First-principles data

Σ3 (111) twin boundary in rhodium with fluorine replacing the host atoms at one spacious site and one crowded site per 3 boundary unit cells / LDA (CP2K, on a learned potential's structure) / specific resistance: 0.693 fΩ m²
Σ5 CSL boundary in Cu with a (310) boundary plane / r²SCAN (CP2K, on a learned potential's structure, mesh ang: 28, transmission mesh ang: 130) / specific resistance: 0.151 fΩ m²
Σ = 9 (221) CSL boundary in cobalt containing an interstitial S atom at site 1 and O in place of the tightly packed host atom (cell enlarged 2-fold) / r²SCAN (our DFT code) / specific resistance: 1.252 fΩ m²
Mo Σ9(114) GB (model 2) with an interstitial S atom at position 2 / r²SCAN (our DFT code, on a learned potential's structure, lead ang: 27, mesh ang: 28, transmission mesh ang: 130) / specific resistance: 1.248 fΩ m²
Σ11(332) grain boundary in tungsten with fluorine occupying interstitial position 1 / r²SCAN (CP2K, on a learned potential's structure, mesh ang: 28, transmission mesh ang: 130) / specific resistance: 1.565 fΩ m²
Ru (20-21) GB with S segregated to interstitial site 1 and O to interstitial site 3 / LDA (CP2K, on a learned potential's structure, grid ry: 600, mesh ang: 28, transmission mesh ang: 130) / specific resistance: 0.875 fΩ m²
a Σ3(111) grain boundary in Cu, second form, with C for its roomy atom and its tight atom taken out, in a 5-fold cell / LDA (SIESTA, unrelaxed, basis: single-ζ polarised, mesh ang: 24, reach ang: 9, transmission mesh ang: 90) / specific resistance: 0.454 fΩ m²
Σ19(331) Cu grain boundary with C at interstitial site 2 and S at the loose substitutional site / LDA (SIESTA, on a learned potential's structure, single-ζ) / specific resistance: 1.854 fΩ m²